Computed values

* aqueous cleavage of the Si-As bond of SiH2(OH)-AsH2 (a cluster model of arsenic-doped silicon) by water, in neat water with 3 additional explicit waters, direct route without adduct formation: ωB97M-V/SMD//B3LYP-D4 (remark: this method missed its lab check) electronic energy of the reactant complex relative to the isolated reactants -27.1 kJ mol⁻¹, electronic energy of the first transition state relative to the separated reactants (Si-O forms, Si-As breaks and H transfer) 38.2 kJ/mol, relative electronic energy of the bond-cleaved intermediate with a new group on the central atom (separated reactants as zero) 11.5 kJ mol⁻¹, electronic energy of the second transition state (hydrogen transfer) with respect to the isolated reactants 13.1 kJ mol⁻¹, electronic energy of the post-reaction complex with respect to the separated reactants -93.8 kJ mol⁻¹